formula; space group; functional; maximum on-site magnetic moment [μB]; magnetization [T]; absolute DOS spin polarization at E_F [%]
Al₃Mn₁₃Ti₈; C2/m, No. 12; r²SCAN; 2.80; 0.06; 2